DFT results

According to r2SCAN+rVV10, monoclinic ZrP2Se (Pm) has a states at the Fermi level of 0.059 per eV per atom. At the r2SCAN shifted to the HSE06 gap level, orthorhombic Na2CdSi2O6 (Pmn2_1) shows a refractive index at long wavelengths of 1.63, an electronic permittivity of 2.66, a refractive index at 589 nm of 1.65, a birefringence at long wavelengths of 0.012, a birefringence at 589 nm of 0.012 and a Abbe number of 56.